Simulation summary

Q: What does PBEsol give for a sheet of WSeTe (-1% uniaxial strain in its plane, at right angles to a shortest lattice vector)?
A: The CBM depth below vacuum is 3.44 eV.